Computed values

Formula	Case	Method	Remark	Work function of the unfunctionalized surface [eV]
adsorbate-free Al(111) surface	ordered monolayer of the phosphonic acid C18H39O3P (R-PO(OH)2 → RPO3H* + ½ H2, R = octadecyl), areal density 4.15 nm⁻², 2-molecule supercell	optB88-vdW on rev-vdW-DF2 geometries	not checked against measurements; noisy by about 0.05 eV	4.21